[DD-PBE0 on HSE06 geometries] beta-Si3N4, O in an interstitial position (O_i), charge -1, spin 1/2, about Cs symmetry, nucleus: Si with 4 N at 1.74 Å, 3.06 Å from the atom with the most spin (remark: this charge is never the stable one; the isotropic part lacks core polarization): ²⁹Si a_iso = -0.92 MHz, ²⁹Si anisotropic HFCC A_aniso (A∥ = A_iso + 2A_aniso) = -0.53 MHz
[rev-vdW-DF2//r2SCAN+rVV10] TiN(111) surface with a full O monolayer at bulk-continuation N sites, one in three O present as O-H, reaction O-H* + MoOF4 → O-MoOF3* + HF, 0.93 nm² cell (remark: r2SCAN+rVV10 missed its lab check on barriers): saddle-point energy relative to the isolated reactants = -0.97 eV
[r2SCAN with semicore states] amorphous indium-gallium oxide (1:5 In:Ga), Ga atom (bonded to 4 O at 1.84 to 1.88 Å) (the lower in coupling of 2 such), defect-free, quenched sample 1 (remark: such values missed their lab check; a learned potential made the glass): ⁷¹Ga quadrupole coupling C_Q (eQV_zz/h) = 14.3 MHz
[r2SCAN+rVV10] a free-standing (111) film of 5 cation layers cut from non-polar orthorhombic (Pbcn) HfO2, indexed on a 4.9 × 5.7 × 5.2 Å cell, at +1.5% biaxial strain, bare (remark: not checked against measurements): bond length averaged over cation layer 1 as counted from each of the two surfaces = 2.049 angstrom, bond length averaged over cation layer 2 as counted from each of the two surfaces = 2.089 angstrom, bond length averaged over cation layer 3 as counted from each of the two surfaces = 2.088 angstrom
[HSE06 (partly with r2SCAN force constants) + T-matrix and Boltzmann transport] 4H-SiC, substitutional Sb impurity at the Si site (SbSi), 4H polytype, hexagonal (h) Si site, charge +1, no free-carrier scattering, averaged over directions (remark: the same calculation in r2SCAN missed its lab check on dopants that give free carriers; the defect's scattering is probably a little low; from a small supercell, whose images affect the defect strongly): defect concentration for a 10% reduction in lattice thermal conductivity at 300 K = 1.3e+18 per cm³, defect concentration for a 50% reduction in lattice thermal conductivity at 300 K = 4.1e+19 per cm³
[harmonic transition-state theory on r2SCAN+rVV10//rev-vdW-DF2] the reaction cyclo[CH(O)CH2CH2CHCHCH]* → cyclo[CCHCH(O)CH2CH2CH]* + H* on Ru(0001) (remark: the same calculation in rev-vdW-DF2 missed its lab check on barriers): log₁₀ of the forward rate constant k_f (s⁻¹) at 200 °C = 8.5, log₁₀ of the forward rate constant k_f (s⁻¹) at 300 °C = 9.4, log₁₀ of the forward rate constant k_f (s⁻¹) at 400 °C = 9.9, 300 °C reverse rate constant per site at unit coverages, log10(k/s⁻¹) = 8.6
[rev-vdW-DF2] SiN(CH3)2_ads + H_ads -> HN(CH3)2_ads + Si_ads on t-WSi2(112) (Si-terminated) (remark: not checked against measurements): reaction energy for separately adsorbed reactants and products = 0.04 eV
[HSE06 hybrid DFT] ordered Ge0.25Si0.75 in P-4m2, No. 115, As in an interstitial position (As_i), an ordered alloy (remark: a lower state may be missing; this method missed its lab check): max. stable charge state q = 1 e, lowest stable charge state = -1 e